When orthorhombic Al6RuNi5 in #65 is calculated with r2SCAN, the imaginary dielectric function ε2 (interband only) at 0.5 eV is 97, the imaginary dielectric function ε2 (interband only) at 0.75 eV is 47, the imaginary dielectric function ε2 (interband only) at 1 eV is 18, the imaginary dielectric function ε2 (interband only) at 1.25 eV is 11, the imaginary dielectric function ε2 (interband only) at 1.5 eV is 9.6 and the imaginary dielectric function ε2 (interband only) at 2 eV is 10.